Simulation summary

1. Al$_2$O$_3$ (amorphous, bare surface), surface O atom (bonded to 3 Al; 1.3 Å below the adsorbate-free surface's top heavy atom) beside intact adsorbed acetic acid, coverage 0.90 × 10¹⁴ cm⁻²: r²SCAN ΔSCF on r²SCAN+rVV10 geometries (remark: one small patch, and a learned potential made the glass; at best metastable, as a reacted form is lower) O 1s BE (vs. E$_{vac}$ of the adsorbate-free surface, one-point calibration to experiment) 537.33 eV, O 1s binding energy shift relative to the substrate peak 0.46 eV, O 1s XPS shift due to initial-state effects, measured from the substrate's own peak 0.31 eV, final-state term of ΔE$_B$(O 1s) relative to the substrate peak 0.15 eV
2. bare (111)-oriented aluminum surface, O atom (in C5H7O2; bonded to C, and to Al of the surface; one of 2 alike) of the adsorbed product of the step Cu(acac)2 → Cu(acac)* + acac*, coverage 0.91 × 10¹⁴ cm⁻²: r²SCAN ΔSCF on r²SCAN+rVV10 geometries (remark: its lab check passed, but had no case like this; the product may have lower forms) binding energy of the O 1s photoemission line (zero at the Fermi level, calibrated using one measured line) 531.79 eV
3. adsorbate-free wurtzite-type ZnO(10$\bar{1}$0), surface O atom (bonded to Zn, and to Si of the adsorbate; 1.3 Å above the adsorbate-free surface's top heavy atom) beside the adsorbed product of the step SiH3* → SiH2* + H* (earlier: SiH3(NiPr2) dissociates at its bond to NiPr2), coverage 0.75 × 10¹⁴ cm⁻²: HSE06 ΔSCF on r²SCAN+rVV10 geometries (remark: its lab check passed, but had no case like this; the product may have lower forms) O 1s BE (vs. E$_{vac}$ of the adsorbate-free surface, one-point calibration to experiment) 535.32 eV, O 1s binding energy shift relative to the substrate peak -0.06 eV
4. anatase TiO$_2$(101) fluorinated to 5.2 terminal and 5.2 bridging F per nm², O atom (bonded to C, and to Ti of the surface) of intact adsorbed acetic acid, coverage 0.86 × 10¹⁴ cm⁻²: r²SCAN ΔSCF on r²SCAN+rVV10 geometries (remark: its lab check passed, but had no case like this) O 1s BE (vs. E$_{vac}$ of the adsorbate-free surface, one-point calibration to experiment) 539.06 eV, O 1s binding energy shift relative to the substrate peak 1.72 eV, O 1s XPS shift due to initial-state effects, measured from the substrate's own peak 0.08 eV, final-state term of ΔE$_B$(O 1s) relative to the substrate peak 1.64 eV
5. bare hexagonal La2O3(0001), O atom (bonded to H and C, and to La of the surface; donating an H bond to O) of intact adsorbed acetylacetone (enol), coverage 0.83 per nm²: HSE06 ΔSCF on r²SCAN+rVV10 geometries (remark: its lab check passed, but had no case like this; at best metastable, as a reacted form is lower; a little less sure, as it converged slowly) O 1s BE (vs. E$_{vac}$ of the adsorbate-free surface, one-point calibration to experiment) 536.72 eV
6. bare β-Ga2O3(010), surface O atom (bonded to Ga, and to Hf of the adsorbate; 0.8 Å above the adsorbate-free surface's top heavy atom) beside the adsorbed product of the step Hf(NMe2)4 → Hf(NMe2)3* + NMe2*, coverage 0.73 per nm²: r²SCAN ΔSCF on r²SCAN+rVV10 geometries (remark: its lab check passed, but had no case like this; the surface is metastable, as it has a lower form; the product may have lower forms) O 1s BE (vs. E$_{vac}$ of the adsorbate-free surface, one-point calibration to experiment) 536.57 eV, O 1s binding energy shift relative to the substrate peak 0.23 eV, O 1s XPS shift due to initial-state effects, measured from the substrate's own peak 0.41 eV, final-state term of ΔE$_B$(O 1s) relative to the substrate peak -0.18 eV
7. bare m-HfO$_2$($\bar{1}$11) surface, surface O atom (bonded to 2 Hf, and to Si of the adsorbate; 0.1 Å above the adsorbate-free surface's top heavy atom) beside intact adsorbed Si2Cl6, coverage 0.76 × 10¹⁴ cm⁻²: r²SCAN ΔSCF on r²SCAN+rVV10 geometries (remark: its lab check passed, but had no case like this; at best metastable, as a reacted form is lower) O 1s BE (vs. E$_{vac}$ of the adsorbate-free surface, one-point calibration to experiment) 536.26 eV, O 1s binding energy shift relative to the substrate peak 0.78 eV, O 1s XPS shift due to initial-state effects, measured from the substrate's own peak 0.26 eV, final-state term of ΔE$_B$(O 1s) relative to the substrate peak 0.52 eV
8. bare (111)-oriented rhodium surface, O atom (in C5H7O2; bonded to C, and to Rh of the surface) of the adsorbed product of the step Cu(acac)2 → Cu(acac)* + acac*, coverage 1.01 × 10¹⁴ cm⁻²: RPBE ΔSCF on r²SCAN+rVV10 geometries (remark: its lab check passed, but had no case like this; the product may have lower forms) binding energy of the O 1s photoemission line (zero at the Fermi level, calibrated using one measured line) 530.22 eV
9. OH/H$_2$O-terminated AlN(0001) (3:1, one adsorbate on each top Al atom), surface O atom (bonded to H and Al, and to Al of the adsorbate; level with the adsorbate-free surface's top heavy atom; one of 3 alike) beside intact adsorbed AlCl3, coverage 1.00 × 10¹⁴ cm⁻²: r²SCAN ΔSCF on r²SCAN+rVV10 geometries (remark: its lab check passed, but had no case like this; the slab has an unscreened polarization field; the surface is metastable, as it has a lower form; the slab's own field lowers the top's lines by roughly 0.55 eV against the substrate's; a bond of the surface opens) O 1s BE (vs. E$_{vac}$ of the adsorbate-free surface, one-point calibration to experiment) 536.94 eV
10. clean Si$_{0.5}$Ge$_{0.5}$(100)-p(2×2) with buckled dimers, O atom (bonded to C, and to Si of the surface) of intact adsorbed acetylacetone (enol), coverage 0.82 × 10¹⁴ cm⁻²: PBEsol ΔSCF on r²SCAN+rVV10 geometries (remark: one random arrangement of the alloy) O 1s BE (vs. E$_{vac}$ of the adsorbate-free surface, one-point calibration to experiment) 536.87 eV
11. ZrO$_2$($\bar{1}$11) (monoclinic, hydroxylated, bridging OH at 4.5 nm⁻²), surface O atom (bonded to 3 Zr, and to B of the adsorbate; 1.0 Å below the adsorbate-free surface's top heavy atom) beside the adsorbed product of the step O-H* + BCl3 → O-BCl2* + HCl, coverage 0.75 × 10¹⁴ cm⁻²: r²SCAN ΔSCF on r²SCAN+rVV10 geometries (remark: its lab check passed, but had no case like this; the product may have lower forms) O 1s BE (vs. E$_{vac}$ of the adsorbate-free surface, one-point calibration to experiment) 535.62 eV, O 1s binding energy shift relative to the substrate peak 0.96 eV, O 1s XPS shift due to initial-state effects, measured from the substrate's own peak 0.39 eV, final-state term of ΔE$_B$(O 1s) relative to the substrate peak 0.57 eV
12. α-cristobalite SiO$_2$(101) surface with 4.9 single silanol groups per nm², O atom (in C9H17N2O3Zr; bonded to C and O; accepting an H bond from O; one of 2 alike) of the adsorbed product of the step O-Zr(C5H5)(NMe2)2* + O3 → O-Zr(NMe2)2(C5H5O3)* (earlier: ZrCp(NMe2)3 binds at O-H and loses NMe2 as HNMe2), coverage 0.61 × 10¹⁴ cm⁻²: r²SCAN ΔSCF on r²SCAN+rVV10 geometries (remark: its lab check passed, but had no case like this; the product may have lower forms; less sure, as electrons probably drifted into a level that the hole pulls down) O 1s BE (vs. E$_{vac}$ of the adsorbate-free surface, one-point calibration to experiment) 539.28 eV, O 1s binding energy shift relative to the substrate peak 1.31 eV, final-state term of ΔE$_B$(O 1s) relative to the substrate peak -1.03 eV
13. bare W(110), O atom (bonded to C, and to 2 W of the surface; one of 2 alike) of intact adsorbed W(CO)6, coverage 0.88 per nm²: r²SCAN ΔSCF on r²SCAN+rVV10 geometries (remark: its lab check passed, but had no case like this; partly dissociated, with a bond stretched by over 18%; at best metastable, as a reacted form is lower) binding energy of the O 1s photoemission line (zero at the Fermi level, calibrated using one measured line) 531.23 eV
14. bare Ru(0001), O atom (bonded to C) of intact adsorbed COS, coverage 0.99 per nm²: RPBE ΔSCF on r²SCAN+rVV10 geometries (remark: its lab check passed, but had no case like this; at best metastable, as a reacted form is lower) binding energy of the O 1s photoemission line (zero at the Fermi level, calibrated using one measured line) 532.67 eV
15. bare bixbyite In2O3(111), surface O atom (bonded to 3 In, and to Hf of the adsorbate; 0.2 Å below the adsorbate-free surface's top heavy atom) beside intact adsorbed HfCp(NMe2)3, coverage 0.56 per nm²: HSE06 ΔSCF on r²SCAN+rVV10 geometries (remark: its lab check passed, but had no case like this; at best metastable, as a reacted form is lower) O 1s BE (vs. E$_{vac}$ of the adsorbate-free surface, one-point calibration to experiment) 535.07 eV, O 1s binding energy shift relative to the substrate peak 0.17 eV
16. hydroxylated (111)-oriented slab of bixbyite Y$_2$O$_3$ with 3.1 bridged OH groups per nm², surface O atom (bonded to H and 3 Y; 0.6 Å below the adsorbate-free surface's top heavy atom) beside reacted EtSH (split into C2H5S (on Y) and H (on O)), coverage 0.52 × 10¹⁴ cm⁻²: r²SCAN ΔSCF on r²SCAN+rVV10 geometries (remark: its lab check passed, but had no case like this; other products may be lower) O 1s BE (vs. E$_{vac}$ of the adsorbate-free surface, one-point calibration to experiment) 535.73 eV, O 1s binding energy shift relative to the substrate peak 2.83 eV, O 1s XPS shift due to initial-state effects, measured from the substrate's own peak 1.55 eV, final-state term of ΔE$_B$(O 1s) relative to the substrate peak 1.28 eV